Calculated properties

When the Vac_Pt defect in CsRbPtH2 (R3m, no. 160) is calculated with r2SCAN+rVV10 with HSE06 band edges, the number of unpaired electrons per defect of charge +2 is 0.00, the number of unpaired electrons per defect of charge +1 is 1 and the number of unpaired electrons per defect of charge 0 is 0.00. We ran r2SCAN+rVV10 with HSE06 band edges on the Se_Br defect in tungsten tetrabromide oxide (I4, no. 79) (remark: further charges may be stable) and found that its number of unpaired electrons per defect of charge +3 is 0.00, its number of unpaired electrons per defect of charge +1 is 0.00, its number of unpaired electrons per defect of charge 0 is 1 and its number of unpaired electrons per defect of charge -1 is 0.00. We ran r2SCAN+rVV10 with HSE06 band edges on the Zn_i defect in zinc(II) bromide (I41/acd, no. 142) (remark: further charges may be stable) and found that its number of unpaired electrons per defect of charge +2 is 0.00, its number of unpaired electrons per defect of charge +1 is 1 and its number of unpaired electrons per defect of charge 0 is 0.00. When the Mg_Co defect in MgCoBO4 (Pnma, no. 62) is calculated with r2SCAN with HSE06 band edges (remark: further charges may be stable), the number of unpaired electrons per defect of charge 0 is 1 and the number of unpaired electrons per defect of charge -1 is 0.00. When the Mg_Al defect in InAlO3 (P63/mmc, no. 194) is calculated with r2SCAN with HSE06 band edges (remark: further charges may be stable), the number of unpaired electrons per defect of charge 0 is 1 and the number of unpaired electrons per defect of charge -1 is 0.00. When the N_S defect in defect chalcopyrite zinc gallium sulfide is calculated with r2SCAN with HSE06 band edges, the number of unpaired electrons per defect of charge +2 is 1, the number of unpaired electrons per defect of charge +1 is 0.00, the number of unpaired electrons per defect of charge 0 is 1 and the number of unpaired electrons per defect of charge -1 is 0.00. When the Li_Zn defect in ordered Mg0.8Zn0.2Se (R3m, no. 160) is calculated with r2SCAN+rVV10 with HSE06 band edges (remark: further charges may be stable), the number of unpaired electrons per defect of charge 0 is 1 and the number of unpaired electrons per defect of charge -1 is 0.00. We ran r2SCAN with HSE06 band edges on the Vac_O defect in thallous formate (Pnna, no. 52) and found that its number of unpaired electrons per defect of charge +2 is 0.00, its number of unpaired electrons per defect of charge 0 is 0.00, its number of unpaired electrons per defect of charge -1 is 1 and its number of unpaired electrons per defect of charge -2 is 0.00. When Cd vacancy in CdIn4P4Se (R3m) is calculated with r2SCAN+rVV10 with HSE06 band edges (remark: further charges may be stable), the number of unpaired electrons per defect of charge -1 is 1 and the number of unpaired electrons per defect of charge -2 is 0.00. When a vanadium-for-Sn substitution in Ca2PtSnO6 (P21/c, no. 14) is calculated with r2SCAN with HSE06 band edges, the number of unpaired electrons per defect of charge +1 is 0.00, the number of unpaired electrons per defect of charge 0 is 1 and the number of unpaired electrons per defect of charge -1 is 2. When the Ag_Sn defect in Ag2BeSnS4 (I-4, no. 82) is calculated with r2SCAN with HSE06 band edges (remark: further charges may be stable), the number of unpaired electrons per defect of charge -2 is 1. When the Cl_O defect in lutetium orthotantalate (I41/a, no. 88) is calculated with r2SCAN with HSE06 band edges (remark: further charges may be stable), the number of unpaired electrons per defect of charge +1 is 0.00 and the number of unpaired electrons per defect of charge 0 is 1. When the O_i defect in Ca9CdO10 (C2/m, no. 12) is calculated with r2SCAN with HSE06 band edges, the number of unpaired electrons per defect of charge +1 is 1, the number of unpaired electrons per defect of charge 0 is 0.00 and the number of unpaired electrons per defect of charge -2 is 0.00. We ran r2SCAN with HSE06 band edges on the Na_Ca defect in perovskite caesium calcium fluoride (remark: further charges may be stable) and found that its number of unpaired electrons per defect of charge 0 is 1 and its number of unpaired electrons per defect of charge -1 is 0.00. We ran r2SCAN with HSE06 band edges on the N_O defect in ordered Sn0.5Ge0.5O2 (I41md, no. 109) (at (0, 0.19, 0.73) on the 8b Wyckoff position) and found that its number of unpaired electrons per defect of charge +1 is 0.00, its number of unpaired electrons per defect of charge 0 is 1 and its number of unpaired electrons per defect of charge -1 is 0.00. We ran r2SCAN+rVV10 with HSE06 band edges on N on Te's site in CsNaTe (P4/nmm) and found that its number of unpaired electrons per defect of charge +2 is 1, its number of unpaired electrons per defect of charge +1 is 2, its number of unpaired electrons per defect of charge 0 is 1 and its number of unpaired electrons per defect of charge -1 is 0.00. We ran r2SCAN+rVV10 with HSE06 band edges on the As_i defect in stibioclaudetite (SbAsO3) (remark: further charges may be stable) and found that its number of unpaired electrons per defect of charge +3 is 0.00, its number of unpaired electrons per defect of charge +1 is 0.00, its number of unpaired electrons per defect of charge 0 is 1 and its number of unpaired electrons per defect of charge -1 is 0.00. When the Vac_P defect in RhPSe (P213, no. 198) is calculated with r2SCAN with HSE06 band edges (remark: further charges may be stable), the number of unpaired electrons per defect of charge +1 is 0.00, the number of unpaired electrons per defect of charge 0 is 1 and the number of unpaired electrons per defect of charge -1 is 0.00. We ran r2SCAN+rVV10 with HSE06 band edges on the O_As defect in MgSnAsP (I212121, no. 24) and found that its number of unpaired electrons per defect of charge +1 is 0.00, its number of unpaired electrons per defect of charge 0 is 1 and its number of unpaired electrons per defect of charge -1 is 0.00. When the S_O defect in Ag6Mo10O33 (P-1, no. 2) (on the 2i (0.04, 0.62, 0.63) site) is calculated with r2SCAN with HSE06 band edges (remark: further charges may be stable), the number of unpaired electrons per defect of charge +2 is 0.00, the number of unpaired electrons per defect of charge +1 is 1 and the number of unpaired electrons per defect of charge 0 is 0.00. When Cl on O's site in Al2GeO4F2 (Pnma) (site 4c at 0.03 0.25 0.28) is calculated with r2SCAN with HSE06 band edges, the number of unpaired electrons per defect of charge +1 is 0.00, the number of unpaired electrons per defect of charge 0 is 1 and the number of unpaired electrons per defect of charge -1 is 0.00. We ran r2SCAN+rVV10 with HSE06 band edges on the Sn_Hg defect in Ag2HgSnSe4 (Pmn21, no. 31) (remark: further charges may be stable) and found that its number of unpaired electrons per defect of charge +2 is 0.00 and its number of unpaired electrons per defect of charge +1 is 1. We ran r2SCAN with HSE06 band edges on the Vac_Sc defect in ScIn(BO3)2 (R-3, no. 148) and found that its number of unpaired electrons per defect of charge -2 is 1 and its number of unpaired electrons per defect of charge -3 is 0.00. We ran r2SCAN with HSE06 band edges on the F_O defect in calcite-type indium(III) borate (remark: further charges may be stable) and found that its number of unpaired electrons per defect of charge +1 is 0.00 and its number of unpaired electrons per defect of charge 0 is 1.